r2SCAN run on phosphorus-doped InAs (F-43m) with a dopant concentration of 2.8×10²⁰ atoms/cm³ (1.56% of the arsenic replaced), periodically repeated neutral impurity, at the pure host's r2SCAN+rVV10 lattice constants, SOC not included (remark: the same calculation in HSE06 missed its lab check) finished: computed shift in bandgap energy from the undoped to the doped crystal (host-like band edges) = 0.005 eV
r2SCAN run on CoSi2 (Fm-3m), cleavage along a (111) plane doped with Al at Si sites, C1 fluorite type, Al density 2.05 nm⁻² (1/4 planar primitive cells), cell kept neutral, split between atomic planes 1.53 Å apart, Si as the outermost layer on each side, Al ending up on the relaxed post-cleavage surface finished: vacuum work function (of the face with Al) = 4.88 eV
r2SCAN run on diffusion of the interstitial O along the (101) twin boundary in MnP-type NiSi (remark: not checked against measurements; some host atoms leave their sites in the lowest form) finished: segregation energy relative to the same defect in bulk NiSi (negative = favourable) = -1.93 eV
r2SCAN run on amorphous Ga2O3, Ga atom (bonded to 4 O; to 5 O without the defect; 2.20 Å from the defect) at an O vacancy holding one H (charge +1; as H on metal; the missing O was bonded to 3 Ga; nearest metals Ga at 2.0 Å, Ga at 2.0 Å, Ga at 2.2 Å, Ga at 3.1 Å and Ga at 3.3 Å) (remark: such values missed their lab check; a learned potential made the glass) finished: ⁷¹Ga quadrupolar coupling constant C_Q = 22.3 MHz, electric-field-gradient (EFG) asymmetry η = 0.61